Simulation summary

Q: What does MACE-MPA-0 (machine-learned potential) give for AuInTe2 (R3m)?
A: The elastic constant C11 is 72.62 GPa, the elastic constant C12 is 49.10 GPa, the elastic constant C13 is 11.56 GPa, the elastic constant C33 is 32.50 GPa and the elastic constant C44 is -2.20 GPa.

Task: estimate the PET-OMAD-S (machine-learned potential) result for NaRbS (P42/mmc) (remark: doubtful: the cell is unstable against strain in DFT).
Answer: elastic constant C11 33.30 GPa, elastic constant C12 20.69 GPa, elastic constant C13 12.65 GPa, elastic constant C33 37.78 GPa and elastic constant C44 -5.88 GPa

Task: estimate the HSE06 result for Ir<sub>2</sub>AlSi (Fm-3m) (remark: doubtful: the cell is unstable against strain in DFT).
Answer: elastic constant C11 -127.9 GPa, elastic constant C12 461.0 GPa and elastic constant C44 73.68 GPa

Q: What does PET-OMat-S (machine-learned potential) give for Cs<sub>3</sub>NbSeTe<sub>3</sub> (R3m)?
A: The elastic constant C11 is 12.47 GPa, the elastic constant C12 is 7.17 GPa, the elastic constant C13 is 7.19 GPa, the elastic constant C33 is 17.36 GPa and the elastic constant C44 is 4.21 GPa.

Task: estimate the PET-MAD-S 1.6 (machine-learned potential) result for SnHgSe<sub>2</sub> (R3m).
Answer: elastic constant C11 63.59 GPa, elastic constant C12 30.95 GPa, elastic constant C13 38.22 GPa, elastic constant C33 90.71 GPa and elastic constant C44 -14.35 GPa

Q: What does PBEsol give for KRbTeSe (P3m1)?
A: The elastic constant C11 is 28.43 GPa, the elastic constant C12 is 16.18 GPa, the elastic constant C13 is 2.53 GPa, the elastic constant C33 is 38.51 GPa and the elastic constant C44 is -2.60 GPa.

Task: estimate the MACE-MPA-0 (machine-learned potential) result for Al<sub>4</sub>Pb (I4/m).
Answer: elastic constant C11 44.92 GPa, elastic constant C12 27.24 GPa, elastic constant C13 35.92 GPa, elastic constant C33 39.66 GPa and elastic constant C44 3.59 GPa

Task: estimate the PBEsol result for RbLuRuH<sub>6</sub> (F-43m) (remark: doubtful: the cell is unstable against strain in DFT).
Answer: elastic constant C11 112.0 GPa, elastic constant C12 34.04 GPa and elastic constant C44 -209.8 GPa

Task: estimate the PBEsol result for MgAl<sub>2</sub>Te<sub>4</sub> (P4/nbm) (remark: doubtful: the cell is unstable against strain in DFT).
Answer: elastic constant C11 -91.63 GPa, elastic constant C12 164.7 GPa, elastic constant C13 16.65 GPa, elastic constant C33 92.78 GPa and elastic constant C44 3.85 GPa

Q: What does PBEsol give for YTiPdCu (F-43m) (remark: doubtful: the cell is unstable against strain in DFT)?
A: The elastic constant C11 is 129.4 GPa, the elastic constant C12 is 99.62 GPa and the elastic constant C44 is -23.51 GPa.

Q: What does rev-vdW-DF2 give for Hf<sub>2</sub>PdAg (P4/mmm)?
A: The elastic constant C11 is 135.8 GPa, the elastic constant C12 is 146.4 GPa, the elastic constant C13 is 128.8 GPa, the elastic constant C33 is 154.4 GPa and the elastic constant C44 is 35.57 GPa.

Task: estimate the PBEsol result for CsAcOSe (R3m) (remark: doubtful: the cell is unstable against strain in DFT).
Answer: elastic constant C11 81.67 GPa, elastic constant C12 31.10 GPa, elastic constant C13 5.59 GPa, elastic constant C33 53.68 GPa and elastic constant C44 -7.40 GPa